Simulation summary

crystal & symmetry & system & method & remark & result \\
\hline
sodium zinc arsenide (NaZnAs) & #129 & p-type carriers & HSE06 + spin-orbit coupling & - & Seebeck coefficient at 900 K and a carrier concentration of 1e+18 cm⁻³ 688 μV/K; Seebeck coefficient at 900 K and a carrier concentration of 1e+19 cm⁻³ 494 μV/K; Seebeck coefficient at 900 K and a carrier concentration of 1e+20 cm⁻³ 302 μV/K; Seebeck coefficient at 900 K and a carrier concentration of 1e+21 cm⁻³ 129 μV/K \\
BC$_{3}$Lu$_{3}$ & #63 & p-type carriers & r²SCAN + spin-orbit coupling & The undoped crystal's own electrons and holes change the coefficient by 10 μV/K or more up to 10²¹ per cm³ at 300 K, up to 10²¹ at 600 K and up to 10²¹ at 900 K, and the second set's often at heavier doping and lower temperature too. Those values, of which some even have their sign reversed, hang on the overlap, and on giving electrons and holes the same relaxation time. r2SCAN can close a real gap & Seebeck coefficient at 900 K and a carrier concentration of 1e+18 cm⁻³ -6 μV/K; Seebeck coefficient at 900 K and a carrier concentration of 1e+19 cm⁻³ -6 μV/K; Seebeck coefficient at 900 K and a carrier concentration of 1e+20 cm⁻³ -5 μV/K \\
Bi$_{2}$Ge$_{3}$Te$_{6}$ & #160 & p-type carriers & r²SCAN + spin-orbit coupling & The undoped crystal's own electrons and holes change the coefficient by 10 μV/K or more up to 10²⁰ per cm³ at 300 K, up to 10²⁰ at 600 K and up to 10²⁰ at 900 K, and the second set's often at heavier doping and lower temperature too. Those values, of which some even have their sign reversed, hang on the overlap, and on giving electrons and holes the same relaxation time. r2SCAN can close a real gap. HSE06 gives these bands no gap & Seebeck coefficient at 900 K and a carrier concentration of 1e+18 cm⁻³ -20 μV/K; Seebeck coefficient at 900 K and a carrier concentration of 1e+19 cm⁻³ -19 μV/K; Seebeck coefficient at 900 K and a carrier concentration of 1e+20 cm⁻³ -3 μV/K \\
strontium calcium bismuth sulfide (Sr$_{2}$Ca$_{2}$Bi$_{2}$S) & #139 & p-type carriers & HSE06 + spin-orbit coupling & - & Seebeck coefficient at 900 K and a carrier concentration of 1e+18 cm⁻³ 452 μV/K; Seebeck coefficient at 900 K and a carrier concentration of 1e+19 cm⁻³ 347 μV/K; Seebeck coefficient at 900 K and a carrier concentration of 1e+20 cm⁻³ 176 μV/K \\
barium zinc bismuth antimonide (Ba$_{2}$ZnBiSb) & #36 & p-type carriers & HSE06 + spin-orbit coupling & - & Seebeck coefficient at 900 K and a carrier concentration of 1e+18 cm⁻³ -6 μV/K \\
CdSb2O6 & P-31m & holes & HSE06 + spin-orbit coupling & - & Seebeck coefficient at 900 K and a carrier concentration of 1e+18 cm⁻³ 908 μV/K; Seebeck coefficient at 900 K and a carrier concentration of 1e+19 cm⁻³ 709 μV/K; Seebeck coefficient at 900 K and a carrier concentration of 1e+20 cm⁻³ 511 μV/K; Seebeck coefficient at 900 K and a carrier concentration of 1e+21 cm⁻³ 312 μV/K \\
MgO & P63/mmc & holes & r²SCAN + spin-orbit coupling & - & Seebeck coefficient at 900 K and a carrier concentration of 1e+18 cm⁻³ 838 μV/K; Seebeck coefficient at 900 K and a carrier concentration of 1e+19 cm⁻³ 640 μV/K; Seebeck coefficient at 900 K and a carrier concentration of 1e+20 cm⁻³ 443 μV/K; Seebeck coefficient at 900 K and a carrier concentration of 1e+21 cm⁻³ 251 μV/K \\
CuGaSiSe4 & I-4 & holes & HSE06 + spin-orbit coupling & - & Seebeck coefficient at 900 K and a carrier concentration of 1e+18 cm⁻³ 788 μV/K; Seebeck coefficient at 900 K and a carrier concentration of 1e+19 cm⁻³ 590 μV/K; Seebeck coefficient at 900 K and a carrier concentration of 1e+20 cm⁻³ 392 μV/K; Seebeck coefficient at 900 K and a carrier concentration of 1e+21 cm⁻³ 202 μV/K \\
calcium zinc silicide (CaZnSi) & #194 & p-type carriers & HSE06 + spin-orbit coupling & - & Seebeck coefficient at 900 K and a carrier concentration of 1e+20 cm⁻³ 7 μV/K \\
ordered PbZr$_{0.8}$Ti$_{0.2}$O$_{3}$ & #8 & p-type carriers & HSE06 + spin-orbit coupling & - & Seebeck coefficient at 900 K and a carrier concentration of 1e+18 cm⁻³ 696 μV/K; Seebeck coefficient at 900 K and a carrier concentration of 1e+19 cm⁻³ 498 μV/K; Seebeck coefficient at 900 K and a carrier concentration of 1e+20 cm⁻³ 305 μV/K; Seebeck coefficient at 900 K and a carrier concentration of 1e+21 cm⁻³ 140 μV/K \\
BiCa$_{4}$SSb & #107 & electron transport & HSE06 + spin-orbit coupling & - & Seebeck coefficient at 900 K and a carrier concentration of 1e+18 cm⁻³ -589 μV/K; Seebeck coefficient at 900 K and a carrier concentration of 1e+19 cm⁻³ -400 μV/K; Seebeck coefficient at 900 K and a carrier concentration of 1e+20 cm⁻³ -225 μV/K; Seebeck coefficient at 900 K and a carrier concentration of 1e+21 cm⁻³ -101 μV/K \\
Ge5Te4S & Imm2 & electrons & r²SCAN + spin-orbit coupling & The undoped crystal's own electrons and holes change the coefficient by 10 μV/K or more up to 10¹⁹ per cm³ at 600 K and up to 10²⁰ at 900 K, and the second set's often at heavier doping and lower temperature too. Those values, of which some even have their sign reversed, hang on the gap, and on giving electrons and holes the same relaxation time. r2SCAN usually makes a gap too narrow & Seebeck coefficient at 900 K and a carrier concentration of 1e+19 cm⁻³ -22 μV/K \\
Bi$_{2}$S$_{2}$Se & #166 & p-type carriers & r²SCAN + spin-orbit coupling & The undoped crystal's own electrons and holes change the coefficient by 10 μV/K or more up to 10¹⁹ per cm³ at 600 K and up to 10²⁰ at 900 K, and the second set's often at heavier doping and lower temperature too. Those values, of which some even have their sign reversed, hang on the gap, and on giving electrons and holes the same relaxation time. r2SCAN usually makes a gap too narrow. HSE06 gives these bands a gap of 0.62 eV & Seebeck coefficient at 900 K and a carrier concentration of 1e+18 cm⁻³ -78 μV/K; Seebeck coefficient at 900 K and a carrier concentration of 1e+19 cm⁻³ 104 μV/K \\
Aurivillius-phase Bi$_{2}$O$_{9}$W$_{2}$ & #60 & electron transport & r²SCAN + spin-orbit coupling & - & Seebeck coefficient at 900 K and a carrier concentration of 1e+18 cm⁻³ -702 μV/K; Seebeck coefficient at 900 K and a carrier concentration of 1e+19 cm⁻³ -504 μV/K; Seebeck coefficient at 900 K and a carrier concentration of 1e+20 cm⁻³ -308 μV/K; Seebeck coefficient at 900 K and a carrier concentration of 1e+21 cm⁻³ -138 μV/K \\
lanthanum gold antimonide (LaAuSb) & #194 & electron transport & r²SCAN + spin-orbit coupling & The undoped crystal's own electrons and holes change the coefficient by 10 μV/K or more up to 10²⁰ per cm³ at 300 K, up to 10²⁰ at 600 K and up to 10²⁰ at 900 K, and the second set's often at heavier doping and lower temperature too. Those values, of which some even have their sign reversed, hang on the overlap, and on giving electrons and holes the same relaxation time. r2SCAN can close a real gap & Seebeck coefficient at 900 K and a carrier concentration of 1e+18 cm⁻³ -3 μV/K; Seebeck coefficient at 900 K and a carrier concentration of 1e+19 cm⁻³ -5 μV/K; Seebeck coefficient at 900 K and a carrier concentration of 1e+20 cm⁻³ -35 μV/K \\
B$_{6}$C & #166 & electron transport & HSE06 + spin-orbit coupling & - & Seebeck coefficient at 900 K and a carrier concentration of 1e+18 cm⁻³ -2 μV/K; Seebeck coefficient at 900 K and a carrier concentration of 1e+19 cm⁻³ -10 μV/K; Seebeck coefficient at 900 K and a carrier concentration of 1e+20 cm⁻³ -70 μV/K \\
calcium closo-dodecaborate (CaB$_{12}$H$_{12}$) & #15 & p-type carriers & HSE06 + spin-orbit coupling & The holes are so heavy that they may hop rather than move in bands, which the calculation assumes & Seebeck coefficient at 900 K and a carrier concentration of 1e+18 cm⁻³ 875 μV/K; Seebeck coefficient at 900 K and a carrier concentration of 1e+19 cm⁻³ 677 μV/K; Seebeck coefficient at 900 K and a carrier concentration of 1e+20 cm⁻³ 478 μV/K; Seebeck coefficient at 900 K and a carrier concentration of 1e+21 cm⁻³ 281 μV/K \\
As$_{3}$O$_{9}$Y & #9 & electron transport & r²SCAN + spin-orbit coupling & - & Seebeck coefficient at 900 K and a carrier concentration of 1e+21 cm⁻³ -47 μV/K \\
samarium iridium boride (SmIr$_{3}$B$_{2}$) & #191 & electron transport & DFT-HSE06 & - & Seebeck coefficient at 900 K and a carrier concentration of 1e+18 cm⁻³ -15 μV/K; Seebeck coefficient at 900 K and a carrier concentration of 1e+19 cm⁻³ -15 μV/K; Seebeck coefficient at 900 K and a carrier concentration of 1e+20 cm⁻³ -15 μV/K; Seebeck coefficient at 900 K and a carrier concentration of 1e+21 cm⁻³ -16 μV/K \\
ordered Bi$_{2}$Te$_{2.5}$Se$_{0.5}$ & #12 & p-type carriers & HSE06 + spin-orbit coupling & - & Seebeck coefficient at 900 K and a carrier concentration of 1e+21 cm⁻³ 29 μV/K \\
calcium copper nitride (CaCuN) & #131 & p-type carriers & HSE06 + spin-orbit coupling & - & Seebeck coefficient at 900 K and a carrier concentration of 1e+18 cm⁻³ 805 μV/K; Seebeck coefficient at 900 K and a carrier concentration of 1e+19 cm⁻³ 651 μV/K; Seebeck coefficient at 900 K and a carrier concentration of 1e+20 cm⁻³ 454 μV/K; Seebeck coefficient at 900 K and a carrier concentration of 1e+21 cm⁻³ 257 μV/K \\
Ru4Al3B2 & P4/mmm & electrons & HSE06 + spin-orbit coupling & - & Seebeck coefficient at 900 K and a carrier concentration of 1e+18 cm⁻³ 3 μV/K; Seebeck coefficient at 900 K and a carrier concentration of 1e+19 cm⁻³ 3 μV/K; Seebeck coefficient at 900 K and a carrier concentration of 1e+20 cm⁻³ 3 μV/K; Seebeck coefficient at 900 K and a carrier concentration of 1e+21 cm⁻³ 3 μV/K \\
WAl5 & P6322 & electrons & HSE06 + spin-orbit coupling & - & Seebeck coefficient at 900 K and a carrier concentration of 1e+18 cm⁻³ -1 μV/K; Seebeck coefficient at 900 K and a carrier concentration of 1e+19 cm⁻³ -1 μV/K \\
tantalum aluminum carbide (Ta$_{3}$AlC$_{2}$) & #194 & p-type carriers & r²SCAN + spin-orbit coupling & The undoped crystal's own electrons and holes change the coefficient by 10 μV/K or more up to 10²⁰ per cm³ at 300 K, up to 10²¹ at 600 K and up to 10²¹ at 900 K, and the second set's often at heavier doping and lower temperature too. Those values, of which some even have their sign reversed, hang on the overlap, and on giving electrons and holes the same relaxation time. r2SCAN can close a real gap. HSE06 gives these bands no gap & Seebeck coefficient at 900 K and a carrier concentration of 1e+20 cm⁻³ -3 μV/K \\
barium calcium gallium fluoride (BaCaGaF$_{7}$) & #13 & electron transport & HSE06 + spin-orbit coupling & - & Seebeck coefficient at 900 K and a carrier concentration of 1e+18 cm⁻³ -559 μV/K; Seebeck coefficient at 900 K and a carrier concentration of 1e+19 cm⁻³ -362 μV/K; Seebeck coefficient at 900 K and a carrier concentration of 1e+20 cm⁻³ -175 μV/K \\
calcium nickel oxide (Ca$_{2}$Ni$_{3}$O$_{8}$) & #12 & electron transport & HSE06 + spin-orbit coupling & - & Seebeck coefficient at 900 K and a carrier concentration of 1e+18 cm⁻³ -794 μV/K; Seebeck coefficient at 900 K and a carrier concentration of 1e+19 cm⁻³ -595 μV/K; Seebeck coefficient at 900 K and a carrier concentration of 1e+20 cm⁻³ -397 μV/K; Seebeck coefficient at 900 K and a carrier concentration of 1e+21 cm⁻³ -200 μV/K \\
LiBa2Si3 & Fddd & holes & HSE06 + spin-orbit coupling & - & Seebeck coefficient at 900 K and a carrier concentration of 1e+18 cm⁻³ -53 μV/K; Seebeck coefficient at 900 K and a carrier concentration of 1e+19 cm⁻³ -30 μV/K \\
sodium calcium iridium hydride (NaCaIrH$_{6}$) & #216 & p-type carriers & HSE06 + spin-orbit coupling & The holes are so heavy that they may hop rather than move in bands, which the calculation assumes & Seebeck coefficient at 900 K and a carrier concentration of 1e+18 cm⁻³ 916 μV/K; Seebeck coefficient at 900 K and a carrier concentration of 1e+19 cm⁻³ 717 μV/K; Seebeck coefficient at 900 K and a carrier concentration of 1e+20 cm⁻³ 519 μV/K; Seebeck coefficient at 900 K and a carrier concentration of 1e+21 cm⁻³ 320 μV/K \\
barium tin oxide (Ba$_{4}$Sn$_{2}$O) & #11 & p-type carriers & r²SCAN + spin-orbit coupling & The undoped crystal's own electrons and holes change the coefficient by 10 μV/K or more up to 10²⁰ per cm³ at 300 K, up to 10²⁰ at 600 K and up to 10²⁰ at 900 K, and the second set's often at heavier doping and lower temperature too. Those values, of which some even have their sign reversed, hang on the overlap, and on giving electrons and holes the same relaxation time. r2SCAN can close a real gap. HSE06 gives these bands no gap & Seebeck coefficient at 900 K and a carrier concentration of 1e+20 cm⁻³ -3 μV/K \\
scandium rhodium aluminum boride (Sc$_{2}$Rh$_{5}$AlB$_{2}$) & #127 & p-type carriers & r²SCAN + spin-orbit coupling & The undoped crystal's own electrons and holes change the coefficient by 10 μV/K or more up to 10²¹ per cm³ at 300 K, up to 10²¹ at 600 K and up to 10²¹ at 900 K, and the second set's often at heavier doping and lower temperature too. Those values hang on the overlap, and on giving electrons and holes the same relaxation time. r2SCAN can close a real gap & Seebeck coefficient at 900 K and a carrier concentration of 1e+18 cm⁻³ 32 μV/K; Seebeck coefficient at 900 K and a carrier concentration of 1e+19 cm⁻³ 32 μV/K; Seebeck coefficient at 900 K and a carrier concentration of 1e+20 cm⁻³ 33 μV/K; Seebeck coefficient at 900 K and a carrier concentration of 1e+21 cm⁻³ 36 μV/K \\
CaBi2O6 & P42/mnm & holes & r²SCAN + spin-orbit coupling & The undoped crystal's own electrons and holes change the coefficient by 10 μV/K or more up to 10¹⁹ per cm³ at 300 K, up to 10²⁰ at 600 K and up to 10²¹ at 900 K, and the second set's often at heavier doping and lower temperature too. Those values, of which some even have their sign reversed, hang on the gap, and on giving electrons and holes the same relaxation time. r2SCAN usually makes a gap too narrow. HSE06 gives these bands a gap of 0.99 eV & Seebeck coefficient at 900 K and a carrier concentration of 1e+20 cm⁻³ 1 μV/K \\
tantalum sulfide (Ta$_{3}$S$_{2}$) & #39 & electron transport & r²SCAN + spin-orbit coupling & The undoped crystal's own electrons and holes change the coefficient by 10 μV/K or more up to 10²⁰ per cm³ at 300 K, up to 10²⁰ at 600 K and up to 10²¹ at 900 K, and the second set's often at heavier doping and lower temperature too. Those values, of which some even have their sign reversed, hang on the overlap, and on giving electrons and holes the same relaxation time. r2SCAN can close a real gap & Seebeck coefficient at 900 K and a carrier concentration of 1e+20 cm⁻³ -3 μV/K \\